Computed values

| compound | space group | case | functional | remark | Fe-C bond length (3 nearest C atoms) [Å] | harmonic iron–carbon stretch constant for the 3 closest carbon atoms [eV/Å²] | 4th shortest Fe–C interatomic distance [Å] | Fe–C stretching force constant for the 4th nearest C atom [eV/Å²] |
|---|---|---|---|---|---|---|---|---|
| 4H-SiC | P63mc | Fe on Si's site, 4H polytype, hexagonal (h) Si site, neutral | HSE06 | from a small supercell, whose images affect the defect strongly | 1.89 | 10.5 | 1.91 | 10.5 |